Simulation summary

Y3Pd2 (space group R-3), (10-10) surface; r²SCAN+rVV10; WF: 3.4 eV
ordered Hf0.75Zr0.25N (space group R-3m, #166), (01-18) facet; r2SCAN; WF: 2.1 eV